r2SCAN+D3(BJ) run on Bi2Sr3Se6 (No. 166), tin-on-bismuth substitution, site fraction 1/6 finished: unit-cell edge length a = 4.288 Å, lattice parameter c = 61.32 Å, average distance from the dopant site to its 6 nearest neighbors = 2.959 Å, ΔV_atom/V_atom = -0.517 %
r2SCAN+D3(BJ) run on ReW3SSe7 (No. 1), molybdenum-on-tungsten substitution (next to 2 S and 4 Se), site fraction 1/6 (remark: doubtful: the cells may differ in a second way, such as a distortion that only some of them made, so their differences needn't come from the stated change) finished: unit-cell edge length a = 3.270 Å, lattice constant b = 5.666 Å, lattice parameter c = 13.48 Å, ΔV_atom/V_atom = 0.196 %
r2SCAN meta-GGA run on AgTi2 (No. 139), iron-on-titanium substitution, site fraction 1/18 finished: unit-cell edge length a = 2.902 Å, lattice parameter c = 12.05 Å, average distance from the dopant site to its 12 nearest neighbors = 2.846 Å, ΔV_atom/V_atom = -0.972 %
r2SCAN meta-GGA run on GaIrFeHf (No. 216), palladium-on-iridium substitution, site fraction 1/8 finished: unit-cell edge length a = 6.153 Å, average distance from the dopant site to its 8 nearest neighbors = 2.671 Å, ΔV_atom/V_atom = 0.196 %
HSE06 hybrid DFT run on Al2TaNbO8 (Cm) finished: unit-cell edge length a = 12.12 Å, lattice constant b = 3.771 Å, lattice parameter c = 6.447 Å
r2SCAN meta-GGA run on PbZrO3 (R-3) finished: unit-cell edge length a = 5.561 Å, lattice parameter c = 19.32 Å, ρ_calc = 6.671 g/cm³, avg. NN distance r_NN = 2.134 Å, average nearest-neighbor distance around Pb (CN = 3) = 2.287 Å; vs observed: PbZrO3 (Pbam): density 8.3 g/cm³
r2SCAN meta-GGA run on ZrHfCS (No. 186) finished: unit-cell edge length a = 3.401 Å, lattice parameter c = 12.12 Å
r2SCAN meta-GGA run on ordered Ag2Se0.25Te0.75 (No. 1) finished: unit-cell edge length a = 4.667 Å, lattice constant b = 7.343 Å, lattice parameter c = 8.224 Å
DFT (PBEsol) run on GaCo2Cr Heusler alloy finished: unit-cell edge length a = 5.643 Å; vs observed: a = 5.805 Å (Heusler)
HSE06 hybrid DFT run on Al2SSe2 (No. 109) finished: unit-cell edge length a = 6.985 Å, lattice parameter c = 11.27 Å
r2SCAN meta-GGA run on SiO2 (Ibam) finished: unit-cell edge length a = 4.849 Å, lattice constant b = 10.77 Å, lattice parameter c = 8.929 Å
r2SCAN meta-GGA run on Zr5Pb3Sn (P63/mcm), Al substituting for Sn, 1 in 4 finished: unit-cell edge length a = 8.901 Å, lattice parameter c = 6.004 Å, average distance from the dopant site to its 8 nearest neighbors = 2.855 Å, ΔV_atom/V_atom = -0.854 %